First-principles data

At the HSE06+D3(BJ) level, sulfur on the oxygen site near the a-HfO2/1L-MoS2 interface (3-coordinated site (all Hf) in amorphous HfO2, 1.4 Å away from interface 2) (remark: one site in one model; a metastable level; includes a wider rearrangement of the stack; not converged with the cell's size; an unsure charge correction; this method missed its lab check) shows an energy separation from the monolayer MoS2 VBM up to the (+6/+5) transition level of 0.43 eV, a depth of the (+6/+5) trap level below the conduction band edge of monolayer MoS2 of 1.69 eV, a defect level (+6/+5) above EV of a-HfO2 of 1.34 eV and an Ec − E(+6/+5), amorphous HfO2 of 4.22 eV.
At the r2SCAN+rVV10 level, an O vacancy near the interface of amorphous SiO2 on monolayer MoS2 (2-coordinated site (all Si) in amorphous SiO2, 5.1 Å away from interface 1) (remark: one site in one model; one charge is only metastable; not converged with the cell's size; the same calculation in HSE06 missed its lab check) shows an energy separation from the monolayer MoS2 VBM up to the (+2/0) transition level of -0.05 eV.